| Crystal | Symmetry | Case | Functional | Remark | Result |
|---|---|---|---|---|---|
| orthorhombic Y8O3N3 | C222, No. 21 | - | PBEsol | doubtful: it relaxed to a cell whose proportions differ from the given one's by over 8% | calculated band gap 0.00 eV |
| MnB4 | Pnnm | (010) surface, 8.0 Å film | mBEEF | doubtful: it includes the strain energy of another functional's geometry | surface energy 4.19 J/m² |